DFT results

Task: estimate the HSE06+D3 result for a two-dimensional (2D) nanosheet of Hf3ZrTiSe10 in Cm, monoclinic (1-layer-thick film).
Answer: conduction band minimum below the vacuum level 4.99 eV

Q: What does PBEsol give for a two-dimensional (2D) nanosheet of Sr2CaI6?
A: The conduction band minimum below the vacuum level is 2.80 eV.

Task: estimate the vdW-DF2 result for a two-dimensional (2D) nanosheet of AcFBrI (remark: doubtful).
Answer: conduction band minimum below the vacuum level 3.29 eV

Q: What does r²SCAN+rVV10 give for the (001) facet of scheelite-type strontium chromate(VI) (12.3 Å thick film)?
A: The conduction band minimum below the vacuum level is 4.61 eV.

Task: estimate the HSE06 result for GaAlNP(110) in Pmc21, orthorhombic (15.2 Å thick film).
Answer: conduction band minimum below the vacuum level 3.87 eV

Q: What does LDA give for Al2B2P3Sb(11-20) in R3m, rhombohedral (3.7 Å thick film)?
A: The conduction band minimum below the vacuum level is 4.31 eV.

Q: What does HISS give for LaAgF4(101) in P4/mmm, tetragonal (9.9 Å thick film)?
A: The conduction band minimum below the vacuum level is 2.39 eV.

Task: estimate the r2SCAN result for Rb2AgNbS4(010) in Fddd, orthorhombic (10.1 Å thick film).
Answer: conduction band minimum below the vacuum level 3.43 eV

Task: estimate the r²SCAN+D4 result for the (001) surface of Sr3SiO in Pnma (14.1 Å film).
Answer: conduction band minimum below the vacuum level 1.54 eV

Task: estimate the r2SCAN result for Li3AlGa2O6(010) in Cm, monoclinic (9.2 Å thick film).
Answer: conduction band minimum below the vacuum level 3.76 eV

Task: estimate the LDA result for a two-dimensional (2D) nanosheet of Sc2BiSbTe6 in Pm, monoclinic (1-layer-thick film) (remark: doubtful).
Answer: conduction band minimum below the vacuum level 4.85 eV

Q: What does PBEsol give for the (010) surface of GaAlN2 in Cm (4.7 Å film)?
A: The conduction band minimum below the vacuum level is 3.88 eV.